Calculated properties

Task: estimate the LDA result for As₄GePbTe₈ [Cm, No. 8] (remark: doubtful: it includes the strain energy of another functional's geometry).
Answer: energy of mixing from GeAs2Te4 and PbAs2Te4 in the R3m structure 16.04 meV/atom